- hexagonal tantalum disilicide in P6₂22, diffusion of interstitial H, direction of maximum diffusivity [001], in H₂ at 1 bar, extrapolated from infinite dilution, quantum tunneling and compound phases not considered: r²SCAN+rVV10 + harmonic transition-state theory on rescaled r²SCAN geometries and vibrations (remark: not checked against measurements) log10 permeability in atoms/(m·s) at 100 °C -0.7, log10 permeability in atoms/(m·s) at 400 °C 8.2, log10 permeability in atoms/(m·s) at 800 °C 12.5
- tetragonal niobium trialuminide in I4/mmm, diffusion of interstitial N, along the fastest axis, parallel to the (001) plane, NH₃ and H₂ partial pressures of 1 bar each, dilute-solution approximation, compound formation neglected: RPBE + harmonic transition-state theory on rescaled r²SCAN geometries and vibrations (remark: not checked against measurements) log10 permeability in atoms/(m·s) at 100 °C -13.8, log10 permeability in atoms/(m·s) at 400 °C 3.1, log10 permeability in atoms/(m·s) at 800 °C 11.2
- orthorhombic titanium monosilicide in Pnma, diffusion of interstitial S, fastest direction: [010], at 1 bar H₂S and 1 bar H₂, dilute limit, compound formation neglected: r²SCAN + harmonic transition-state theory (remark: not checked against measurements) log10 permeability in atoms/(m·s) at 100 °C -44.0, log10 permeability in atoms/(m·s) at 400 °C -15.7, log10 permeability in atoms/(m·s) at 800 °C -2.5
- tetragonal Ru₂Al₃ in I4/mmm, diffusion of interstitial Ar, fastest in-plane direction within (001), 1 bar Ar, dilute limit, no compound formation: RPBE + harmonic transition-state theory on rescaled r²SCAN geometries and vibrations (remark: not checked against measurements; the small cell strains the interstitial, raising its energy; the small cell strains the saddle, raising its energy; a lower path may have been missed) log10 permeability in atoms/(m·s) at 100 °C -141.1, log10 permeability in atoms/(m·s) at 400 °C -71.6, log10 permeability in atoms/(m·s) at 800 °C -39.4
- tetragonal tungsten disilicide in I4/mmm, diffusion of interstitial S, along the fastest axis, which lies in the (001) plane, S₂ pressure of 1 bar, dilute-solution approximation, ignoring compound phases: r²SCAN+rVV10 + harmonic transition-state theory on rescaled r²SCAN geometries and vibrations (remark: not checked against measurements) log10 permeability in atoms/(m·s) at 100 °C -84.6, log10 permeability in atoms/(m·s) at 400 °C -39.2, log10 permeability in atoms/(m·s) at 800 °C -18.1
- hexagonal cobalt in P6₃/mmc, diffusion of interstitial F, ferromagnetic host exposed to F₂ at 1 bar, treated as a dilute solid solution with no compound phases: r²SCAN + harmonic transition-state theory on rescaled RPBE geometries and vibrations (remark: not checked against measurements; this functional tends to overestimate metals' moments) log10 permeability in atoms/(m·s) at 100 °C -0.7, log10 permeability in atoms/(m·s) at 400 °C 7.7, log10 permeability in atoms/(m·s) at 800 °C 11.7
- orthorhombic molybdenum mononitride in Pnma, diffusion of interstitial B, in its stable configuration B displaces N and occupies its site, along [001], where diffusion is fastest, B₂H₆ and H₂ partial pressures of 1 bar each, dilute limit assumed, compound formation neglected: r²SCAN + harmonic transition-state theory (remark: not checked against measurements; the defect's cell may have distorted, which slightly raises its energy) log10 permeability in atoms/(m·s) at 100 °C -33.5, log10 permeability in atoms/(m·s) at 400 °C -6.1, log10 permeability in atoms/(m·s) at 800 °C 6.7
- cubic scandium trialuminide in Pm-3m, diffusion of interstitial S, exposed to H₂S and H₂ at 1 bar each, extrapolated from infinite dilution, ignoring compound formation: r²SCAN+rVV10 + harmonic transition-state theory on rescaled r²SCAN geometries and vibrations (remark: not checked against measurements) log10 permeability in atoms/(m·s) at 400 °C -2.3
- cubic cobalt aluminide in Pm-3m, diffusion of interstitial Ar, at 1 bar Ar, assuming a dilute solution and no compound formation: RPBE + harmonic transition-state theory on rescaled r²SCAN geometries and vibrations (remark: not checked against measurements; run without spin, though r2SCAN would give the crystal moments; the small cell strains the interstitial, raising its energy; the small cell strains the saddle, raising its energy) log10 permeability in atoms/(m·s) at 100 °C -167.0, log10 permeability in atoms/(m·s) at 400 °C -85.7, log10 permeability in atoms/(m·s) at 800 °C -48.0
- Ni3Si in Pm-3m, S migration by the interstitial mechanism, under 1 bar of S2, as if the solution stayed dilute and no compound formed: r²SCAN + harmonic transition-state theory (remark: not checked against measurements; the small cell strains the interstitial, raising its energy; the small cell strains the saddle, raising its energy; one hop wasn't confirmed by a DFT saddle, so a barrier may be higher) log10 permeability in atoms/(m·s) at 100 °C -38.0, log10 permeability in atoms/(m·s) at 400 °C -13.2, log10 permeability in atoms/(m·s) at 800 °C -1.7
- hexagonal vanadium disilicide in P6₂22, diffusion of interstitial F, fastest direction: [001], at 1 bar HF and 1 bar H₂, dilute limit, compound formation neglected: r²SCAN+rVV10 + harmonic transition-state theory on rescaled r²SCAN geometries and vibrations (remark: not checked against measurements; reaching this path from the most stable site may cost more) log10 permeability in atoms/(m·s) at 100 °C -45.1, log10 permeability in atoms/(m·s) at 400 °C -17.1, log10 permeability in atoms/(m·s) at 800 °C -4.0
- hexagonal tantalum nitride in P-62m, diffusion of interstitial C, in its stable configuration C displaces N and occupies its site, along [001], where diffusion is fastest, CH₄ and H₂ partial pressures of 1 bar each, dilute limit assumed, compound formation neglected: RPBE + harmonic transition-state theory on rescaled r²SCAN geometries and vibrations (remark: not checked against measurements; the lowest interstitial has a host atom off its site, which may take a high barrier to reach; in the undisturbed crystal it would dissolve less, bind to vacancies much more strongly and perhaps move faster; one saddle of the network is mostly a move of host atoms, with an assumed prefactor; a lower path may have been missed; reaching this path from the most stable site may cost more) log10 permeability in atoms/(m·s) at 100 °C -71.5, log10 permeability in atoms/(m·s) at 400 °C -27.5, log10 permeability in atoms/(m·s) at 800 °C -6.9
- PtAl2 in Fm-3m, S migration by the interstitial mechanism, at rest S takes a site of Pt and pushes that atom out, under 1 bar of S2, as if the solution stayed dilute and no compound formed: r²SCAN + harmonic transition-state theory (remark: not checked against measurements; the lowest interstitial has a host atom off its site, which may take a high barrier to reach; in the undisturbed crystal it would dissolve less, bind to vacancies much more strongly and perhaps move faster; beyond the dilute limit, so only a formal value) log10 permeability in atoms/(m·s) at 100 °C -2.9, log10 permeability in atoms/(m·s) at 400 °C 6.3, log10 permeability in atoms/(m·s) at 800 °C 10.6